Compound, Case, Method, Remark, Result
hexagonal GaN, "Ir interstitial defect, charge-state-specific ground-state geometry", DD-r2SCAN, not checked against measurements, E(0/+) - E_VBM 2.45 eV; pressure coefficient of the (+1/0) charge transition level with respect to the valence band edge 5 meV/GPa; pressure coefficient of E_C − ε(+1/0) 33 meV/GPa
wurtzite AlN doped with 4.17% B on the cation sites, "(0001) film, ε_xx = ε_yy = -1%, single SQS cell (Al46B2N48), lowest unconstrained switching pathway found, 48 f.u. switched", r2SCAN+rVV10, -, cell volume per cation at the saddle point 20.37 Å^3; lattice parameter ratio c/a of the transition-state structure 1.656; calculated band-gap energy (at the transition state) 4.6 eV
clean 2×1-reconstructed Si(001) surface, "band of the twist of SiH2 bonded to C and Ge (mixed with the rock of CH3 bonded to Si; one mode per cell) at the reacting site after the step SiH3CH3(g) → SiH2CH3* + H* (at neighbouring atoms of two dimers in one row (bare Ge and bare Ge)), simulation cell of 2.4 nm²", r2SCAN+rVV10, "not checked against measurements; this method's intensities are noisy on Si and Ge, and weak ones by twofold or more; the product may have lower forms", IR intensity per cell with the field normal to the surface 0.1 km/mol
nitrogen substituting for oxygen in amorphous In2O3, "at an O site with original In–O bond lengths of 2.04, 2.05 and 2.10 Å", HSE, "a learned potential made the glass; not checked against measurements, and a related check on crystals missed; the RPA puts such levels lower in energy; one site in one model; may include the glass's own relaxation", E_CBM - E(-/+) 0.08 eV
w-AlN with 2.08% of the anion sites occupied by C and 2.08% by O, "variable-cell relaxation to zero stress, Al48CN46O supercell, single-domain state", r2SCAN+rVV10, this method missed its lab check, "piezoelectric strain coefficient d33 5.0 pm/V; piezoelectric strain coefficient d31 -2.1 pm/V; piezoelectric strain coefficient d15 -2.4 pm/V; d33,f piezo coefficient of a clamped thin film (c-axis direction) 3.76 pm/V"
amorphous In-Ga-Zn oxide (In:Ga:Zn = 3:1:1), "In atom (bonded to 6 O; to 5 O without the defect; 2.74 Å from the defect) at interstitial H (charge -1; as a hydroxyl; nearest metals In at 2.7 Å, In at 2.7 Å, In at 3.0 Å, In at 3.3 Å and In at 3.5 Å)", r²SCAN, "not checked against measurements; a learned potential made the glass; it may ionize in a larger cell; metals trap two of the electrons, and in HSE06 such forms are almost never as stable as charge +1; without the cell's charged background, about 0.2 eV higher per unit of positive charge; with the core hole its sign may differ", initial-state ΔBE(In 1s) vs. the In mean in the defect-free film 0.03 eV; change in the atom's initial-state In 1s binding energy on introducing the defect -0.15 eV
decomposition of adsorbed CHC(C)O to adsorbed CCO and adsorbed CH on Rh(211) with 16.9 preadsorbed O atoms per nm², A = 1.07 nm², r2SCAN+rVV10//rev-vdW-DF2, "the same calculation in rev-vdW-DF2 missed its lab check on clean surfaces' barriers; the surface itself rearranges; the layer rearranges into a higher form than its reference, and a lower one may exist; an adsorbed state may be short-lived; the layer has a lower arrangement that the search missed; the energy of spin polarization is rev-vdW-DF2's; may include a further rebuilding of the surface; the layer is metastable; the slab's lower magnetic state isn't used", transition-state energy relative to the adsorbed reactant 0.87 eV
Mn at the Σ5 symmetric tilt GB in bcc Mo with boundary plane (310) and tilt axis [001], "on Mo sites, solute coverage 6.37 atoms/nm²", PBEsol + Landauer transport, the same calculation in r2SCAN missed its lab check on pure metals' clean boundaries; the functionals differ widely on the added resistance; what a magnetic solute adds depends strongly on the functional; the functionals differ on the solute's moment; may not be converged, change in specific resistance relative to the clean grain boundary 0.116 fΩ m²; specific resistance 0.754 fΩ m²; mean reflection coefficient for electrons 48.8 %; Landauer conductance per unit cross-sectional area 0.6472 ×10¹⁵ S/m²